At the PBEsol level, Zn4GeSiO8 in P3m1 shows a formation energy per atom of -1.8 eV/atom.
According to r²SCAN, MoReSn$_{2}$S$_{8}$ in P3m1 has a calculated band gap of 0.0 eV.
According to GFN1-xTB (tight binding), InAlP$_{2}$ in P-4m2 (under uniaxial strain of -2% in the [001] direction) has a volume per atom of 24 A^3/atom.
According to BLYP+D3(BJ)-ATM, La$_{3}$ScO$_{6}$ in Cm has a volume per atom of 16 A^3/atom.
At the PET-OMat-S (machine-learned potential) level, Ni3Cu3Al2 in P-4m2 shows a formation energy per atom of -0.3 eV/atom.
At the PET-OMAD-S+D3(BJ) (machine-learned potential) level, AlB$_{5}$N$_{6}$ in P-62m shows a volume per atom of 9 A^3/atom.
At the LDA (VWN) level, MnGa$_{4}$ in Im-3m (remark: doubtful) shows a density of states within about 0.4 eV of the Fermi energy of 0.423 states/eV per atom.
At the PBEsol level, Li2MgSb in P63/mmc shows a density of states within about 0.2 eV of the Fermi energy of 0.445 states/eV per atom.
According to PBE, CdHgZn$_{2}$S$_{4}$ in Cm (under 1.5 GPa pressure) has a volume per atom of 23 A^3/atom.
According to PET-OMat-S (machine-learned potential), La$_{3}$AlB in Pm-3m (in the unit cell of La$_{3}$AlC) has a G$_{VRH}$ of 17.58 GPa, an E$_{Hill}$ of 47.43 GPa, a c$_{11}$ of 75.49 GPa, a c$_{12}$ of 40.87 GPa, a c$_{44}$ of 17.75 GPa and a polycrystalline Poisson's ratio ν (Hill average) of 0.349.
At the PBE level, TlInClBr in P4mm (remark: doubtful) shows an average electron effective mass of 0.26 m0.
At the r2SCAN+D3(BJ)-ATM level, ZrSn$_{3}$S$_{8}$ in R-3m (under uniaxial strain of -0.8% in the [0001] direction) shows an average electron effective mass of 0.43 m0.
According to PBE, In$_{4}$B$_{3}$P$_{7}$ in R3m has a mass per unit volume of 4.260 g/cm^3, a mean nearest-neighbour (NN) spacing of 2.214 Å, an a-axis lattice constant of 3.776 Å, a lattice parameter c of 67.11 Å and an average distance from the B site to its 4 nearest neighbors of 2.182 Å.
At the r²SCAN level, NiAl in R-3m shows a density of states within about 0.2 eV of the Fermi energy of 0.376 states/eV per atom and an average Fermi velocity of 6.625 10⁵ m/s.
According to GFN1-xTB (tight binding), Al$_{4}$NPAs$_{2}$ in R3m has a softest optical mode frequency at q = 0 (negative if unstable) of 30.79 cm⁻¹.
According to PBE, SnWO$_{5}$ in Pmc2$_{1}$ ((100) biaxial strain, ε = +0.8%) has a calculated minimum vertical band gap of 2.160 eV.